crystal & system & functional & remark & ΔBE(O 1s) relative to the O mean in the defect-free film [eV] \\
\hline
amorphous InGaZnO4 quenched at 270 K/ps & O atom (neighbours Zn at 1.97 Å (which has 4 O), Zn at 1.97 Å (4 O), Zn at 2.05 Å (4 O), In at 2.20 Å (6 O)), defect-free, melt-quenched sample 4 & LAK ΔSCF on r2SCAN geometries & not checked against measurements; a learned potential made the glass & -0.13 \\